First-principles data

1. Li2O in P42/mnm, (101) surface, 12.4 Å film: HSE06 ionization energy 4.91 eV
2. In4GaAs5 (1 0 0) surface in I-4, 19.0 Å thick: WC ionization energy 4.49 eV
3. Cd4ZnSe2Te3 (11-20) surface in R3m, 4.4 Å thick: r2SCAN ionization energy 5.78 eV
4. ZrRhAs (1 1 0) surface in F-43m, 4.3 Å thick: r2SCAN ionization energy 3.90 eV